Simulation summary

[r2SCAN+rVV10] Ru monomer on Cu(110) (remark: this method missed its lab check on metal adatoms; one such structure, met by chance): E_ads relative to the isolated atom, incorporated or surface-restructured configuration = -4.633 eV
[rev-vdW-DF2] isolated Ta adatom on clean β-Mo2N(001) (remark: the same calculation in r2SCAN+rVV10 missed its lab check on metal adatoms; one such structure, met by chance): E_ads relative to the isolated atom, incorporated or surface-restructured configuration = -7.171 eV